First-principles data

With HSE06 on r2SCAN geometries, we obtain for the γ-line for a rigid shift of 1/6[112̄] on the (111) plane of GaAs in F4̄3m (glide set, 2% biaxial tensile strain in the slip plane) (remark: not checked against measurements) a γ_usf with in-plane atomic positions held fixed and relaxation along the plane normal of 1237 mJ/m² and a generalized stacking fault energy (GSFE) at the end of the slip path, relaxed only normal to the fault plane of 51.5 mJ/m².
Calculations on slip by 1/3[1-100] on (0001) in GaP in P63mc (in the glide set) with PBEsol on r2SCAN geometries (remark: not checked against measurements) yield a γ_usf with in-plane atomic positions held fixed and relaxation along the plane normal of 1399 mJ/m² and a generalized stacking fault energy (GSFE) at the end of the slip path, relaxed only normal to the fault plane of -24.0 mJ/m².
With RPBE on r2SCAN geometries, we obtain for shear displacement by [100] across the (001) plane in NiSi₂ in Fm3̄m (cut at d = 1.31 Å, normal strain ε⊥ = −3% (tension positive), with the work term of the constant normal stress included) (remark: not checked against measurements) a γ_usf, relaxed parallel as well as perpendicular to the slip plane of 1458 mJ/m².
Calculations on shear displacement by [010] across the (101) plane in PtGe in Pnma (interplanar spacing at the slip plane 1.60 Å, lattice parameters b < a < c) with RPBE on r2SCAN geometries (remark: not checked against measurements) yield a γ_usf with in-plane atomic positions held fixed and relaxation along the plane normal of 551 mJ/m².
With RPBE on r2SCAN geometries, we obtain for the γ-line for a rigid shift of 1/3[1̄21̄0] on the (101̄0) plane of Os in P6₃/mmc (3% tensile strain normal to the plane, including the work done against the constant normal stress) (remark: not checked against measurements; the true top may lie between two points) a γ_usf, relaxed parallel as well as perpendicular to the slip plane of 956 mJ/m².
Calculations on the γ-line for a rigid shift of 1/2[111̄] on the (112) plane of CuBe in Pm3̄m with RPBE on r2SCAN geometries (remark: not checked against measurements) yield a γ_usf with in-plane atomic positions held fixed and relaxation along the plane normal of 733 mJ/m² and a generalized stacking fault energy (GSFE) at the end of the slip path, relaxed only normal to the fault plane of 347 mJ/m².
With LDA on r2SCAN geometries, we obtain for slip by 1/2[1-10] on (110) in Ir in Fm-3m (remark: not checked against measurements) a γ_usf with in-plane atomic positions held fixed and relaxation along the plane normal of 1531 mJ/m².
Calculations on slip by 1/2[1-11] on (110) in NiGa in Pm-3m with PBEsol on r2SCAN geometries (remark: not checked against measurements; the energy rises all the way to the end) yield a γ_usf with in-plane atomic positions held fixed and relaxation along the plane normal of 521 mJ/m².
Calculations on the γ-line for a rigid shift of 1/2[11̄0] on the (111) plane of Au in Fm3̄m with LDA on r2SCAN geometries (remark: not checked against measurements) yield a γ_usf, relaxed parallel as well as perpendicular to the slip plane of 91.8 mJ/m².
Calculations on the γ-line for a rigid shift of 1/2[11̄0] on the (111) plane of Ge in Fd3̄m (shuffle plane, 2% in-plane biaxial compression) with PBEsol on r2SCAN geometries (remark: not checked against measurements) yield a γ_usf, relaxed parallel as well as perpendicular to the slip plane of 1014 mJ/m².
Calculations on the γ-line for a rigid shift of 1/2[11̄0] on the (111) plane of C in Fd3̄m (shuffle plane, 2% in-plane biaxial compression) with PBEsol on r2SCAN geometries (remark: not checked against measurements) yield a γ_usf, relaxed parallel as well as perpendicular to the slip plane of 8990 mJ/m².
Calculations on shear displacement by [0001] across the (112̄0) plane in AuSn in P6₃/mmc (interlayer distance across the slip plane: 2.18 Å) with RPBE on r2SCAN geometries (remark: not checked against measurements) yield a γ_usf with in-plane atomic positions held fixed and relaxation along the plane normal of 379 mJ/m².
With HSE06 on r2SCAN geometries, we obtain for the γ-line for a rigid shift of 1/6[1̄1̄2] on the (111) plane of ScN in Fm3̄m (remark: not checked against measurements) a γ_usf with in-plane atomic positions held fixed and relaxation along the plane normal of 2222 mJ/m² and a generalized stacking fault energy (GSFE) at the end of the slip path, relaxed only normal to the fault plane of 2222 mJ/m².
With RPBE on r2SCAN geometries, we obtain for the γ-line for a rigid shift of 1/2[11̄1] on the (110) plane of V in Im3̄m (in-plane biaxial strain of +2% (positive = tensile)) (remark: not checked against measurements) a γ_usf with in-plane atomic positions held fixed and relaxation along the plane normal of 709 mJ/m².
Calculations on the γ-line for a rigid shift of 1/2[11̄0] on the (111) plane of CdSe in F4̄3m (glide-set plane) with HSE06 on r2SCAN geometries (remark: not checked against measurements; the cell has little or no gap) yield a γ_usf with in-plane atomic positions held fixed and relaxation along the plane normal of 1941 mJ/m².
Calculations on the γ-line for a rigid shift of 1/2[11̄1] on the (110) plane of Mo in Im3̄m (in-plane biaxial strain of +2% (positive = tensile)) with LDA on r2SCAN geometries (remark: not checked against measurements) yield a γ_usf with in-plane atomic positions held fixed and relaxation along the plane normal of 1518 mJ/m².